Within RPBE on r2SCAN+rVV10 geometries, one Mo atom on free-standing monolayer 1H-MoSe2 with one Mo vacancy (remark: not checked against measurements; a trap on the path costs more to leave; leaving the opening costs more) is found to have a through-sheet diffusion barrier from where the atom lands of 0.05 eV.

Within transition-state theory on rev-vdW-DF2//r2SCAN+rVV10, the reaction Ru(dmbd)(CO)3 → C9H9O3Ru* + H* (by C-H scission; Ru(dmbd)(CO)3 = tricarbonyl(2,3-dimethylbutadiene)ruthenium) at a full inhibitor layer of (dimethylamino)trimethylsilane (bound by SiMe3(NMe2) → SiC5H14N* + ½ H2; 1.9 per nm²) on bare Ru(0001) (1.57 nm² cell, gas at 10 Pa) (remark: not checked against measurements; the inhibitors move aside, over an unknown barrier; with estimated vibrations) is found to have an Arrhenius activation energy at 250 °C, relative to the adsorbed state of 1.26 eV, a log k (base 10, k in s⁻¹) for the surface reaction from the adsorbed state at 250 °C of -0.4, a log k<sub>b</sub> (base 10, backward reaction, s⁻¹) at 250 °C of 5.5 and a decadic logarithm of the reaction probability per incident molecule at 250 °C of -15.6.